Simulation summary

Crystal  Functional  O–Si bond distance in the adsorbate [Å]
cyclo[C(CH3)(CHC(CH3)(O))OSi] adsorbed on Rh(100)  rev-vdW-DF2  1.69
SiOC(CH3)(CHC(CH3)(O)) adsorbed on Sc/Si-terminated ScSi(010) (axes c < a < b)  rev-vdW-DF2  1.83